A (0001) slab of Ni₃AuSb₈ (R-3, #148) (thickness t = 3.6 Å) was studied in r²SCAN, where its E_surf equals 0.5 J/m^2.
Within HISS, the (100) surface of TaB2 (I41/amd) (9.5 Å film) (remark: doubtful: it includes the strain energy of another functional's geometry) is found to have an E_surf of 2.7 J/m^2.
Within r²SCAN, a (001) slab of YRh₄Ge₂ (P4₂/mnm, #136) (thickness t = 9.6 Å) is found to have an E_surf of 2.0 J/m^2.
Within r²SCAN, a (010) slab of TaVGe (Pnma, #62) (thickness t = 6.8 Å) is found to have an E_surf of 2.7 J/m^2.
The (100) surface of Cu2InAlTe4 (I-4) (9.1 Å film) was studied in PBEsol, where its E_surf equals 0.6 J/m^2.
A (11-20) slab of KNaHg₂Br₆ (R-3, #148) (thickness t = 3.6 Å) was studied in r²SCAN, where its E_surf equals 0.1 J/m^2.
A (010) slab of Na₃H₂I (Immm, #71) (thickness t = 9.4 Å) was studied in WC (remark: doubtful: it includes the strain energy of another functional's geometry), where its E_surf equals 0.2 J/m^2.
A (110) slab of L10 VPt (thickness t = 9.4 Å) was studied in HSE06 (remark: doubtful: it includes the strain energy of another functional's geometry), where its E_surf equals 3.0 J/m^2.
A (100) slab of NaAlSe₂ (I4/mcm, #140) (thickness t = 3.8 Å) was studied in r²SCAN, where its E_surf equals 0.2 J/m^2.
The (100) surface of Pd2AuIn2 (P4/mbm) (3.7 Å film) was studied in r²SCAN, where its E_surf equals 1.1 J/m^2.
A (001) slab of TiGe (Cmcm, #63) (thickness t = 12.8 Å) was studied in PBEsol, where its E_surf equals 1.7 J/m^2.
A (010) slab of Ga₃NP₂ (Imm2, #44) (thickness t = 16.4 Å) was studied in PBEsol, where its E_surf equals 0.9 J/m^2.
The (001) surface of Ca4IrPt (C2/c) (7.8 Å film) was studied in PBEsol, where its E_surf equals 0.9 J/m^2.
Within r²SCAN, a (100) slab of CoPt₂ (I4/mmm, #139) (thickness t = 5.4 Å) is found to have an E_surf of 2.0 J/m^2.
Within PBEsol, a (010) slab of Au₃In₅Sb (Imm2, #44) (thickness t = 13.9 Å) is found to have an E_surf of 0.7 J/m^2.
Within PET-OMAD-S (machine-learned potential), a (110) slab of Ba₂SrGa (P4/mmm, #123) (thickness t = 11.6 Å) is found to have an E_surf of 0.3 J/m^2.
Within r²SCAN, a (010) slab of In₃Al₂NP₄ (Cm, #8) (thickness t = 7.8 Å) is found to have an E_surf of 0.8 J/m^2.
Within PET-OMAD-S (machine-learned potential), a (11-20) slab of Ba₂H₃I (P-3m1, #164) (thickness t = 4.4 Å) is found to have an E_surf of 0.3 J/m^2.
The (010) surface of MgCdS2 (Pmc21) (7.0 Å film) was studied in LDA (remark: doubtful: it includes the strain energy of another functional's geometry), where its E_surf equals 0.5 J/m^2.
Within PBEsol, the (11-20) surface of CuPt-ordered In2PAs (R3m) (4.2 Å film) is found to have an E_surf of 0.5 J/m^2.
The (100) surface of Si2CSn (Fmm2) (5.5 Å film) was studied in HSE06 (remark: doubtful: it includes the strain energy of another functional's geometry), where its E_surf equals 1.2 J/m^2.
Within HSE06, a (110) slab of Ni₄Cu₅ (I4/mmm, #139) (thickness t = 10.5 Å) (remark: doubtful: it includes the strain energy of another functional's geometry) is found to have an E_surf of 1.0 J/m^2.
A (100) slab of Co₂Cu₅ (Immm, #71) (thickness t = 6.1 Å) was studied in r2SCAN+rVV10 (remark: doubtful: it includes the strain energy of another functional's geometry), where its E_surf equals 2.2 J/m^2.
The (100) surface of LaSnSe (I4/mmm) (6.3 Å film) was studied in PBEsol, where its E_surf equals 0.9 J/m^2.